{"formula": "Na2Ca3Br8", "sg": "C2/m", "xc": "r²SCAN+rVV10", "hole effective mass at 12° from the a* axis [m₀]": 1.5, "effective hole mass parallel to b [m₀]": 7.8, "hole effective mass m_h* at 12° from [001] [m₀]": 8.1}
{"formula": "Rb2NiCl5", "sg": "I4mm", "xc": "r²SCAN+U+rVV10 shifted to the HSE06 gap", "ordinary index n_o at 589 nm (E ⊥ c)": 1.79, "n_c(589 nm)": 1.13}
{"formula": "Ba3CeMgS6", "sg": "R-3c", "xc": "r²SCAN+rVV10", "magnetization M [μB per atom]": 0.00}
{"formula": "Mn8Ru", "sg": "I4/mmm", "xc": "r2SCAN", "heat of formation [eV per atom]": -0.06}
{"formula": "C15H12N6OPbS2", "sg": "P-1", "xc": "r²SCAN+rVV10", "B/G": 3.00, "longitudinal wave velocity [km s⁻¹]": 3.11, "transverse wave speed c_T [km s⁻¹]": 1.49, "mean acoustic wave velocity [km s⁻¹]": 1.68, "θ_Debye [K]": 221, "minimum phonon thermal conductivity [W/m·K]": 0.66}
{"formula": "Ca2CuAu", "sg": "P21/m", "xc": "r2SCAN", "heat of formation [eV per atom]": -0.49}
{"formula": "Na6Mo10O33", "sg": "P-1", "xc": "r2SCAN", "electron effective mass m* [m₀]": 3.50}
{"formula": "Re2C", "sg": "P6_3/mmc", "xc": "r2SCAN", "mean atomic volume [Å³ per atom]": 11.5}